Computed values

r²SCAN predicts that orthorhombic Tm3YO6 (Ibca) has a κ_L along the highest-κ direction at 300 K (r2SCAN, BTE) of 12.39 W/(m K).

r²SCAN predicts that Th2SiH2S (P-3m1) (temperature: 300) has a κ_L along the highest-κ direction at 300 K (r2SCAN, BTE) of 15.05 W/(m K), an isotropic average of the lattice thermal conductivity tensor at 300 K without isotopic disorder (phonon Boltzmann equation, r2SCAN meta-GGA) of 13.44 W/(m K), a fractional four-phonon contribution to the inverse lifetime of heat-carrying phonons at 300 K from Boltzmann transport theory at the r2SCAN level of 5.3 %, a phonon mean free path at 50% cumulative lattice thermal conductivity at 300 K (BTE, r2SCAN) of 63.8 nm, a κ_L along a at 300 K (BTE, r2SCAN) of 15.05 W/(m K) and a κ_L along b at 300 K (r2SCAN, phonon BTE) of 15.05 W/(m K).

r2SCAN+rVV10 predicts that tetragonal Be2SiAs2Te (I-4m2) (temperature: 300) has a κ_L along the highest-κ direction at 300 K (r2SCAN, BTE) of 94.07 W/(m K), an isotropic average of the lattice thermal conductivity tensor at 300 K without isotopic disorder (phonon Boltzmann equation, r2SCAN meta-GGA) of 95.28 W/(m K), a fractional four-phonon contribution to the inverse lifetime of heat-carrying phonons at 300 K from Boltzmann transport theory at the r2SCAN level of 11.9 %, a phonon mean free path at 50% cumulative lattice thermal conductivity at 300 K (BTE, r2SCAN) of 225.2 nm, a κ_L along a at 300 K (BTE, r2SCAN) of 94.07 W/(m K) and a κ_L along b at 300 K (r2SCAN, phonon BTE) of 94.07 W/(m K).

r²SCAN gives cristobalite-type BAsO4 (I-4) (temperature: 300) a κ_L along the highest-κ direction at 300 K (r2SCAN, BTE) of 43.72 W/(m K), an isotropic average of the lattice thermal conductivity tensor at 300 K without isotopic disorder (phonon Boltzmann equation, r2SCAN meta-GGA) of 41.40 W/(m K), a fractional four-phonon contribution to the inverse lifetime of heat-carrying phonons at 300 K from Boltzmann transport theory at the r2SCAN level of 12.5 %, a phonon mean free path at 50% cumulative lattice thermal conductivity at 300 K (BTE, r2SCAN) of 78.1 nm, a κ_L along a at 300 K (BTE, r2SCAN) of 43.72 W/(m K) and a κ_L along b at 300 K (r2SCAN, phonon BTE) of 43.72 W/(m K).